When orthorhombic Sr2Au2Bi(041) surface [No. 65] (Au termination above Sr2Bi) is calculated with r2SCAN+rVV10, the surface energy is 0.69 J/m2.

We ran r²SCAN on the (110) facet of cubic Gd2Ru2O7 (gadolinium ruthenate) [No. 227] (half a layer of O termination above half a layer of GdRu, half a layer of O and GdRuO3) and found that its surface energy is 1.42 J/m2.

When tetragonal BaCuSeF(101) surface [No. 129] (Se termination above CuF) is calculated with r²SCAN, the surface energy is 0.47 J/m2.

We ran r2SCAN+rVV10 on the (11-20) facet of hexagonal ZrI3 (zirconium(III) iodide) [No. 193] (I (out of 3 I) termination above 2 I (out of 3 I) and 2 Zr) and found that its surface energy is 0.14 J/m2.

When the (110) surface of InAs2Se6 [C2/c] (ending in Se over As) is calculated with r2SCAN+rVV10, the surface energy is 0.33 J/m2.

We ran r²SCAN on tetragonal MgPd3Al2(100) surface [No. 123] (half a layer of MgAl2 termination above 3 Pd) and found that its surface energy is 1.76 J/m2.

When the (010) surface of Cd3TeS2 [Fdd2] (ending in S over Cd2Te) is calculated with r2SCAN+rVV10, the surface energy is 0.44 J/m2.

When the (0001) facet of thallium molybdenum purple bronze (TlMo6O17) (half a layer of Tl termination above O) is calculated with r²SCAN, the surface energy is 0.21 J/m2.

We ran r²SCAN on tetragonal Zr8Si(110) surface [No. 139] (2 Zr termination above Zr) and found that its surface energy is 1.66 J/m2.

We ran r2SCAN+rVV10 on monoclinic ZrTeSeS(001) surface [No. 11] (Te termination above Se) and found that its surface energy is 0.18 J/m2.

We ran r²SCAN on beta-hafnium molybdate(001) surface (O termination above O and O) and found that its surface energy is 0.59 J/m2.

When the (100) surface of TaNiB [Cmcm] (ending in TaNiB over TaNiB) is calculated with r²SCAN, the surface energy is 3.52 J/m2.